Calculated properties

crystal	functional	remark	result
amorphous Si<sub>20</sub>Sb<sub>28</sub>Te<sub>5</sub>Se<sub>47</sub> (at.%)	r2SCAN with HSE06's shift	a learned potential made the glass; this method failed a lab check: Tauc gap, between like materials	calculated band gap energy by the Tauc method 1.22 eV
amorphous PbO–Bi<sub>2</sub>O<sub>3</sub>–TeO<sub>2</sub> (51.3 mol% PbO, 2.6 mol% Bi<sub>2</sub>O<sub>3</sub>, 46.2 mol% TeO<sub>2</sub>)	r2SCAN with HSE06's shift	a learned potential made the glass	calculated band gap energy by the Tauc method 3.37 eV; n(633 nm) 2.209
amorphous Ge<sub>16</sub>Sb<sub>9</sub>Se<sub>45</sub>S<sub>30</sub> (at.%)	r2SCAN with HSE06's shift	a learned potential made the glass; this method failed a lab check: Tauc gap, between like materials	calculated band gap energy by the Tauc method 1.83 eV
amorphous Si<sub>0.78</sub>B<sub>0.22</sub>O<sub>0.3</sub>N<sub>1.06</sub>	r2SCAN with HSE06's shift	a learned potential made the glass	calculated band gap energy by the Tauc method 4.69 eV; n(633 nm) 1.921
amorphous TiO<sub>2</sub>–Bi<sub>2</sub>O<sub>3</sub> (76.5 mol% TiO<sub>2</sub>, 23.5 mol% Bi<sub>2</sub>O<sub>3</sub>)	r2SCAN with HSE06's shift	a learned potential made the glass	calculated band gap energy by the Tauc method 3.73 eV; n(633 nm) 2.424
amorphous Si<sub>0.86</sub>Al<sub>0.14</sub>O<sub>0.96</sub>N<sub>0.64</sub>	r2SCAN with HSE06's shift	a learned potential made the glass	calculated band gap energy by the Tauc method 5.63 eV; n(633 nm) 1.716
amorphous Sn<sub>9</sub>Ge<sub>11</sub>Te<sub>80</sub> (at.%)	r2SCAN with HSE06's shift	a learned potential made the glass; this method failed a lab check: Tauc gap, between like materials	calculated band gap energy by the Tauc method 0.303 eV
amorphous TiO<sub>2</sub>–Bi<sub>2</sub>O<sub>3</sub>–GeO<sub>2</sub> (72.9 mol% TiO<sub>2</sub>, 17.6 mol% Bi<sub>2</sub>O<sub>3</sub>, 9.4 mol% GeO<sub>2</sub>)	r2SCAN with HSE06's shift	a learned potential made the glass	calculated band gap energy by the Tauc method 3.69 eV; n(633 nm) 2.359
amorphous GeO<sub>2</sub>-TiO<sub>2</sub> (molar ratio 63:37)	r2SCAN with HSE06's shift	a learned potential made the glass	calculated band gap energy by the Tauc method 4.76 eV; n(633 nm) 1.837
amorphous ZrO<sub>2</sub>–HfO<sub>2</sub>–La<sub>2</sub>O<sub>3</sub>–TiO<sub>2</sub> (40 mol% ZrO<sub>2</sub>, 28.6 mol% HfO<sub>2</sub>, 14.3 mol% La<sub>2</sub>O<sub>3</sub>, 17.1 mol% TiO<sub>2</sub>)	r2SCAN with HSE06's shift	a learned potential made the glass	calculated band gap energy by the Tauc method 4.67 eV; n(633 nm) 2.134
amorphous SiO<sub>2</sub>–B<sub>2</sub>O<sub>3</sub> (73.4 mol% SiO<sub>2</sub>, 26.6 mol% B<sub>2</sub>O<sub>3</sub>)	r2SCAN with HSE06's shift	a learned potential made the glass	calculated band gap energy by the Tauc method 8.33 eV; n(633 nm) 1.475
amorphous Si<sub>0.54</sub>Y<sub>0.4</sub>B<sub>0.06</sub>O<sub>0.98</sub>N<sub>0.53</sub>	r2SCAN with HSE06's shift	a learned potential made the glass	calculated band gap energy by the Tauc method 4.52 eV; n(633 nm) 1.891
amorphous Ga<sub>20</sub>Ge<sub>14</sub>Si<sub>16</sub>S<sub>50</sub> (at.%)	r2SCAN with HSE06's shift	a learned potential made the glass; this method failed a lab check: Tauc gap, between like materials	calculated band gap energy by the Tauc method 1.26 eV
amorphous HfO<sub>2</sub>–Ta<sub>2</sub>O<sub>5</sub>–La<sub>2</sub>O<sub>3</sub> (85.7 mol% HfO<sub>2</sub>, 11.4 mol% Ta<sub>2</sub>O<sub>5</sub>, 2.9 mol% La<sub>2</sub>O<sub>3</sub>)	r2SCAN with HSE06's shift	a learned potential made the glass	calculated band gap energy by the Tauc method 5.05 eV; n(633 nm) 2.093
amorphous As41Ge29Te30	r2SCAN with HSE06's shift	a learned potential made the glass; this method failed a lab check: Tauc gap, between like materials	calculated band gap energy by the Tauc method 0.549 eV
amorphous As27Si8S48Se17	r2SCAN with HSE06's shift	a learned potential made the glass; this method failed a lab check: Tauc gap, between like materials	calculated band gap energy by the Tauc method 2.16 eV